Calculated properties

Crystal & Space group & Case & Method & Remark & Result \\
\hline
α-cristobalite SiO2(101) with 4.9 single silanols per nm² & - & C atom (in C3H9O4Si; bonded to 3 H and C) of the adsorbed product of the step O-SiHMe(OEt)* + O3 → O-SiMe(OEt)(OOOH)* (earlier: SiHMe(OEt)2 binds at O-H and loses OEt as EtOH), coverage 0.61 per nm² & HSE06 ΔSCF on r²SCAN+rVV10 geometries & not checked against measurements; the product may have lower forms & core-level C 1s binding-energy shift (relative to C bonded to 3 H and C in gaseous SiHMe(OEt)2) -0.09 eV \\
wurtzite GaN & - & Li-Be pair (Li_Ga–Be_i), net spin moment: 1 μB for charge +1, 0 μB for charge 0 & DFT-r2SCAN & it has rearranged away from the named sites; the same atoms are lower as another defect; one charge would lose its carrier to a band; depends on the cell's size & mass-weighted atomic displacement between the relaxed +1 and 0 charge states 0.90 amu^½ Å; maximum atomic displacement between charge states +1 and 0 0.09 Å \\
monoclinic HfO2 & - & Ba-H pair (Ba_Hf–H_i), N↑ − N↓ equivalent to 1 μB at q = 0 and 0 μB at q = -1, higher-lying local minimum at q = -1 & DFT-HSE06 & one charge is never the lowest (negative U); such barriers missed their lab check, and real ones can be far lower & electron capture barrier Eb (classical, CCD, initial charge state q = 0) 1.02 eV; ΔEb for e⁻ capture (Marcus), initial charge state 0 1.52 eV \\
InP & F-43m & ordered alloy with As on 1 of 8 P sites, neutral In8P7As cell of symmetry F-43m, in shear on (111) along [11-2], other stresses relaxed & RPBE & not checked against measurements; earlier instabilities weren't tested & theoretical shear strength at the first true-stress peak 4.20 GPa; shear strain (engineering) at peak stress 38.5 %; relative change in theoretical shear strength compared with the undoped material -4.7 % \\
anatase (O2Ti) & - & Cr-on-Ti substitution, charge +2, spin 1, about Cs symmetry, nucleus: O with 1 Cr at 2.01 Å and 2 Ti at 2.13 to 2.24 Å, 2.01 Å from the atom with the most spin & DFT-HSE06 & a lower, rearranged state exists; the ground state is unsure & isotropic ¹⁷O hyperfine constant A_iso -26.6 MHz; anisotropic part b of the ¹⁷O hyperfine interaction (A∥ = a_iso + 2b) -65.0 MHz; ¹⁷O quadrupole coupling constant -13.5 MHz; asymmetry of the EFG tensor 0.39; atomic spin population (Voronoi partitioning) 0.879 electrons; PAW-sphere s spin population of the atom 0.013 electrons \\
elementary step CH3CH2I(ad) → CH2CH2I(ad) + H(ad) on acac-modified Ru(0001) (ligand density 2.5 nm⁻²) & - & 1.59 nm² cell, acac: acetylacetonate & optB88-vdW//rev-vdW-DF2 & the same calculation in rev-vdW-DF2 missed its lab check on clean surfaces' barriers; the barrier may be too high, as the path starts above the reactants' lowest state; the clean surface's cell may differ in width; the clean surface's value is doubtful & change in apparent activation energy relative to the clean surface, both measured from the gas phase 1.73 eV \\
reaction Sc(Me-amd)Cp2* → Sc(Me-amd)(Cp)* + (Cp)* on Al/Sc-terminated Al3Sc(111) precovered with 15.3 Al per nm² & - & 2.03 nm² cell, Me-amd: N,N'-dimethylacetamidinate & harmonic transition-state theory on rev-vdW-DF2 & this method missed its lab check on clean surfaces' barriers; the surface itself rearranges; the layer rearranges into a higher form than its reference, and a lower one may exist; the path may rise further; only an estimate, as no saddle converged; may be too fast, as any rise to the separated fragments isn't counted & decadic logarithm of the forward rate coefficient in s⁻¹ at 200 °C 2.8; decadic logarithm of the forward rate coefficient in s⁻¹ at 300 °C 4.3; decadic logarithm of the forward rate coefficient in s⁻¹ at 400 °C 5.4; log10 of the reaction probability per incident gas molecule at 300 °C -6.1 \\
surface reaction cyclo[CH2CHCHCHCHCHCHCH](ads) → cyclo[CCHCH2CHCHCHCHCH](ads) + H(ads) on Rh(100) & - & - & harmonic transition-state theory on r²SCAN+rVV10//rev-vdW-DF2 & the same calculation in rev-vdW-DF2 missed its lab check on barriers & decadic logarithm of the forward rate coefficient in s⁻¹ at 200 °C 7.7; decadic logarithm of the forward rate coefficient in s⁻¹ at 300 °C 8.7; decadic logarithm of the forward rate coefficient in s⁻¹ at 400 °C 9.4; 300 °C reverse rate constant per site at unit coverages, log10(k/s⁻¹) 8.4 \\
N2H4 on Ir(211) in the presence of preadsorbed Cp (1.6 × 10¹⁴ cm⁻²) & - & lateral cell area: 1.82 nm² & rev-vdW-DF2 & - & q_ads (Bader) 0.25 e; ΔΦ_ads -0.64 eV; maximum harmonic vibrational wavenumber of the adsorbate 3401 cm^-1 \\
AlRu & Pm-3m, no. 221 & rearranged defect that replaces one Al with O & DFT-PBEsol & not checked against measurements; it's magnetic in only some functionals & formation energy relative to that of off-center O on Al's site -0.57 eV \\
amorphous In-Ga-Zn oxide (In:Ga:Zn = 2:1:2) & - & In atom (bonded to 6 O; 3.74 Å from the defect) at an O vacancy holding one H (charge +1; as H on metal; the missing O was bonded to 2 Ga and 1 Zn; nearest metals Ga at 1.7 Å, Zn at 2.1 Å, Ga at 2.8 Å, Zn at 2.9 Å and In at 3.4 Å) & HSE06 on r²SCAN geometries & such values missed their lab check, which had only other elements; a learned potential made the glass; includes a lasting rearrangement of the glass & indium-115 quadrupolar coupling C_Q -141 MHz \\
low-density a-InGaZnO4 (ρ = 4.75 g/cm³) & - & O vacancy holding one H (charge 0; with one electron trapped on metals) & DFT-r2SCAN & not checked against measurements; a learned potential made the glass; such forms are almost never the stable ones; some sites may ionize in a larger cell; some sites have a separate and much higher structure than the next lower charge's & rms width of the whole ESR spectrum from In, Ga and H hyperfine splittings (mean of 25 sites) 461.9 mT; minimum standard deviation of the full EPR spectrum due to In, Ga and H hyperfine coupling among 25 sites 13.7 mT; maximum standard deviation of the full EPR spectrum due to In, Ga and H hyperfine coupling among 25 sites 802.8 mT; SD (1σ) of the rms width of the whole EPR hyperfine pattern (In, Ga and H nuclei, 25 sites) 270.5 mT \\
one F atom replacing one O atom in amorphous Ga-Zn oxide (Ga:Zn atomic ratio 1:2) & - & defect charge +1, fluoride anion with one Ga–F bond of 1.90 Å and two Zn–F bonds of 2.17 and 2.19 Å & DFT-r2SCAN & a learned potential made the glass & largest harmonic vibrational wavenumber with only the defect atoms free to move 420 cm^-1; Bader effective charge of that F -0.80 e \\
wurtzite AlN & - & Ge-vacancy pair (Ge_Al–V_Al), charge +1, spin 3/2, about Cs symmetry, nucleus: Al with 4 N at 1.87 to 1.90 Å, 4.61 Å from the atom with the most spin & DD-PBE0 on HSE06 geometries & - & e²qQ/h of ²⁷Al 4.51 MHz; atomic spin population (Voronoi partitioning) -0.002 electrons \\
rhombohedral BaO3Ti & - & Au-on-Ba substitution & DD-RSH-CAM & - & nearest-neighbour distance dNN of Au (neighbour: O), charge -1 2.62 Å; displacement of Au from the lattice site in charge state -1 0.28 Å \\
amorphous Ti60C15N25 & - & melt-quenched & r²SCAN on PBEsol geometries & some light atoms bonded to each other; not fully relaxed; a learned potential made the glass & electronic DOS N(εF) per atom 0.53 states/(eV atom) \\